DFT results

Q: What does r2SCAN+rVV10 give for the reaction O-H* + Ga(acac)3 → O-Ga(acac)2* + Hacac (first ligand exchange) on hydroxylated β-Ga2O3(010), with 5.8 terminal OH and 5.8 bridging OH per nm² (1.37 nm² cell)?
A: The Ga-O bond length of the newly formed bond in the product is 1.83 angstrom.